Calculated properties

Within r2SCAN, an O atom (bonded to 2 In and 1 Ga; 2.79 Å from the defect) at an O vacancy holding one H (charge -1; as H on metal; the missing O was bonded to 2 In and 1 Ga; nearest metals Ga at 1.9 Å, In at 2.3 Å, In at 2.3 Å, In at 3.3 Å and In at 3.5 Å) in amorphous In-Ga-Zn oxide (In:Ga:Zn = 3:2:1) (remark: not checked against measurements; a learned potential made the glass; it may ionize in a larger cell; metals trap two of the electrons, and in HSE06 such forms are almost never as stable as charge +1; without the cell's charged background, about 0.2 eV higher per unit of positive charge; with the core hole its sign may differ) is found to have an initial-state O 1s core-level shift (CLS) from the mean O binding energy in the defect-free film of -0.21 eV and an initial-state O 1s core-level shift (CLS) from the same atom's binding energy in the pristine structure of 0.12 eV.
Within r2SCAN, an O atom (bonded to 3 Ga; 3.19 Å from the defect) at interstitial H (charge -1; as a hydroxyl; nearest metals Ga at 2.4 Å, Ga at 2.5 Å, Ga at 2.9 Å, Ga at 3.0 Å and Ga at 3.2 Å) in a-Ga-Zn-O (cation ratio Ga:Zn = 5:1) (remark: not checked against measurements; a learned potential made the glass; metals trap two of the electrons; includes a lasting rearrangement of the glass; without the cell's charged background, about 0.2 eV higher per unit of positive charge; with the core hole its sign may differ) is found to have an initial-state O 1s core-level shift (CLS) from the mean O binding energy in the defect-free film of 0.02 eV and an initial-state O 1s core-level shift (CLS) from the same atom's binding energy in the pristine structure of -0.11 eV.
Within r2SCAN, an O atom (bonded to 2 Ga and 1 Zn; 3.06 Å from the defect) at an O vacancy (charge 0; the missing O was bonded to 2 Ga and 1 Zn; nearest metals Ga at 1.5 Å, Ga at 1.6 Å, Zn at 3.3 Å, Ga at 3.3 Å and Ga at 3.5 Å) in a-Ga-Zn-O (cation ratio Ga:Zn = 2:1) (remark: not checked against measurements; a learned potential made the glass; with the core hole its sign may differ) is found to have an initial-state O 1s core-level shift (CLS) from the mean O binding energy in the defect-free film of -0.70 eV and an initial-state O 1s core-level shift (CLS) from the same atom's binding energy in the pristine structure of -0.38 eV.
Within r2SCAN, an O atom (bonded to 2 In and 1 Ga; to 3 In and 1 Ga without the defect; 3.14 Å from the defect) at an O vacancy with one H 3.1 Å away (charge -1; as H on metal; the missing O was bonded to 1 In, 2 Ga and 1 Zn; the metals nearest to the vacant site are Zn at 1.6 Å, In at 2.0 Å, Ga at 2.3 Å, In at 3.2 Å and Ga at 3.4 Å) in amorphous InGaZnO4 of low density (5.24 g/cm³) (remark: not checked against measurements; a learned potential made the glass; it may ionize in a larger cell; metals trap two of the electrons, and in HSE06 such forms are almost never as stable as charge +1; without the cell's charged background, about 0.2 eV higher per unit of positive charge; with the core hole its sign may differ) is found to have an initial-state O 1s core-level shift (CLS) from the mean O binding energy in the defect-free film of 0.14 eV and an initial-state O 1s core-level shift (CLS) from the same atom's binding energy in the pristine structure of 0.04 eV.
An O atom (bonded to 2 In, 1 Ga and 1 Zn; 3.49 Å from the defect) at an O vacancy holding one H (charge +1; as H on metal; the missing O was bonded to 2 Ga and 1 Zn; nearest metals Ga at 1.7 Å, Ga at 1.7 Å, Zn at 2.6 Å, Ga at 3.5 Å and Zn at 3.5 Å) in amorphous In-Ga-Zn oxide (In:Ga:Zn = 2:3:1) was studied in r2SCAN (remark: not checked against measurements; a learned potential made the glass; includes a lasting rearrangement of the glass; without the cell's charged background, about 0.2 eV higher per unit of positive charge; with the core hole its sign may differ), where its initial-state O 1s core-level shift (CLS) from the mean O binding energy in the defect-free film equals -0.17 eV and its initial-state O 1s core-level shift (CLS) from the same atom's binding energy in the pristine structure equals 0.13 eV.
Within r2SCAN, an O atom (bonded to 1 In, 1 Ga and 2 Zn; 3.32 Å from the defect) at an O vacancy holding one H (charge -1; as H on metal; the missing O was bonded to 2 Ga; nearest metals Ga at 1.9 Å, Ga at 2.3 Å, Zn at 2.6 Å, Ga at 2.9 Å and Zn at 3.0 Å) in amorphous mixed oxide of indium, gallium and zinc in the atomic proportions 1:4:1 (remark: not checked against measurements; a learned potential made the glass; metals trap two of the electrons, and in HSE06 such forms are almost never as stable as charge +1; without the cell's charged background, about 0.2 eV higher per unit of positive charge; with the core hole its sign may differ) is found to have an initial-state O 1s core-level shift (CLS) from the mean O binding energy in the defect-free film of -0.40 eV and an initial-state O 1s core-level shift (CLS) from the same atom's binding energy in the pristine structure of 0.08 eV.
Within r2SCAN, an O atom (bonded to 4 In; 3.05 Å from the defect) at interstitial H (charge -1; as a hydroxyl; nearest metals In at 2.6 Å, In at 2.6 Å, Ga at 2.8 Å, Ga at 2.9 Å and In at 2.9 Å) in a-In-Ga-O (cation ratio In:Ga = 2:1) (remark: not checked against measurements; a learned potential made the glass; it may ionize in a larger cell; metals trap two of the electrons, and in HSE06 such forms are almost never as stable as charge +1; includes a lasting rearrangement of the glass; without the cell's charged background, about 0.2 eV higher per unit of positive charge; with the core hole its sign may differ) is found to have an initial-state O 1s core-level shift (CLS) from the mean O binding energy in the defect-free film of 0.09 eV and an initial-state O 1s core-level shift (CLS) from the same atom's binding energy in the pristine structure of -0.07 eV.
Within r2SCAN, an O atom (bonded to 1 In and 3 Zn; 2.62 Å from the defect) at an O vacancy with one H 3.8 Å away (charge -1; as H on metal; the missing O was bonded to 3 In and 1 Zn; the metals nearest to the vacant site are Zn at 1.8 Å, In at 1.8 Å, In at 2.2 Å, Zn at 2.9 Å and In at 3.2 Å) in a-In-Zn-O (cation ratio In:Zn = 2:1) (remark: not checked against measurements; a learned potential made the glass; it may ionize in a larger cell; metals trap two of the electrons, and in HSE06 such forms are almost never as stable as charge +1; without the cell's charged background, about 0.2 eV higher per unit of positive charge; with the core hole its sign may differ) is found to have an initial-state O 1s core-level shift (CLS) from the mean O binding energy in the defect-free film of -0.08 eV and an initial-state O 1s core-level shift (CLS) from the same atom's binding energy in the pristine structure of 0.38 eV.
An O atom (bonded to 1 In, 1 Ga and 1 Zn; 3.20 Å from the defect) at an O vacancy holding one H (charge +1; as H on metal; the missing O was bonded to 1 In and 2 Ga; nearest metals Ga at 1.9 Å, In at 2.1 Å, Ga at 2.4 Å, Zn at 2.8 Å and In at 3.6 Å) in amorphous mixed oxide of indium, gallium and zinc in the atomic proportions 1:2:1 was studied in r2SCAN (remark: not checked against measurements; a learned potential made the glass; without the cell's charged background, about 0.2 eV higher per unit of positive charge; with the core hole its sign may differ), where its initial-state O 1s core-level shift (CLS) from the mean O binding energy in the defect-free film equals 0.51 eV and its initial-state O 1s core-level shift (CLS) from the same atom's binding energy in the pristine structure equals 0.29 eV.
Within r2SCAN, an O atom (bonded to 4 Zn; 3.83 Å from the defect) at an O vacancy with one H 3.8 Å away (charge -1; as H on metal; the missing O was bonded to 2 Ga and 1 Zn; the metals nearest to the vacant site are Zn at 1.7 Å, Ga at 1.8 Å, Zn at 2.1 Å, Zn at 2.4 Å and Zn at 2.8 Å) in a-Ga-Zn-O (cation ratio Ga:Zn = 1:2) (remark: not checked against measurements; a learned potential made the glass; metals trap two of the electrons, and in HSE06 such forms are almost never as stable as charge +1; without the cell's charged background, about 0.2 eV higher per unit of positive charge; with the core hole its sign may differ) is found to have an initial-state O 1s core-level shift (CLS) from the mean O binding energy in the defect-free film of 0.30 eV and an initial-state O 1s core-level shift (CLS) from the same atom's binding energy in the pristine structure of 0.26 eV.